DFT results

Ta6NbMo5 [Immm] by r2SCAN => elastic Debye temperature 264.8 K